{"formula": "tetragonal Pd₄ScZn₆Zr", "sg": "#107", "xc": "HSE03", "calculated energy band gap [eV]": 0.00}
{"formula": "LuBi2O4Cl", "sg": "P4/mmm", "xc": "DFT-HSE06", "calculated energy band gap [eV]": 2.49}
{"formula": "rhombohedral Al₂As₄BGa", "sg": "#160", "xc": "DFT-HSE06", "calculated energy band gap [eV]": 0.85}
{"formula": "TiSi3C4", "sg": "Amm2", "xc": "DD-r2SCANH", "calculated energy band gap [eV]": 2.37}